Al$_2$Ba$_6$TeO$_{12}$ (#69) was studied in r2SCAN+rVV10, where its shear modulus equals 38 GPa and its modulus of elasticity equals 100 GPa.
ScMg2Ni (Cmcm) was studied in r²SCAN, where its cell volume per atom equals 19.0 Å³ per atom.
Cu5TeS2 (Cmc21) was studied in r²SCAN, where its net magnetization equals 0.00 μ_B/atom.
Within r²SCAN, CdSnP8O22 (P-1) is found to have a ρ of 3.11 g/cm³, an energy relative to competing phases of 15 meV per atom and a cohesive energy E$_c$ of 5.05 eV atom⁻¹.
La10Ru7Rh3Si10 (P-4m2) was studied in r²SCAN, where its ρ equals 6.91 g/cm³, its energy relative to competing phases equals 4 meV per atom, its cohesive energy E$_c$ equals 5.78 eV atom⁻¹ and its density of states at the Fermi level equals 0.54 per eV per atom.
V$_2$Ca$_3$O$_8$ (#167) was studied in HSE06, where its calculated band gap equals 5.01 eV. Measurements on V2Ca3O8 (R3c) find an optical gap of 3.5 eV (fundamental absorption boundary, optical absorption).
Within r²SCAN, the (101) surface of Al$_2$FeRe$_2$Ti (#12) is found to have a vacuum work function of 4.53 eV.
Within r²SCAN, Ru$_4$YGe$_2$ (#136) is found to have a ρ of 9.46 g/cm³, an energy relative to competing phases of 57 meV per atom, a cohesive energy E$_c$ of 5.74 eV atom⁻¹ and a density of states at the Fermi level of 0.79 per eV per atom.
Within the study of a defect (r2SCAN, along one configuration coordinate), tellurium on the iodine site in Al$_{16}$P$_8$I$_{13}$Br$_{11}$ (#1) is found to have a Huang-Rhys factor of the defect of 13.6 and an acceptor emission bandwidth at RT of 0.37 eV.
Within r2SCAN+D4, Nb$_4$Ti$_2$N$_3$Cl$_5$F (#2) is found to have a K$_0$ of 46 GPa.
Ga$_{16}$Co$_{15}$U (#225) was studied in r²SCAN, where its enthalpy of formation equals -0.10 eV atom⁻¹.
Within r²SCAN, Al$_9$Ir$_3$Lu$_2$ (#63) is found to have an rms electron velocity at the Fermi level of 4.98 10⁵ m/s, an ω$_p$,a of 3.98 eV, a b-axis plasma energy ħω_p of 3.77 eV and a plasma frequency ω$_p$ along c of 2.38 eV.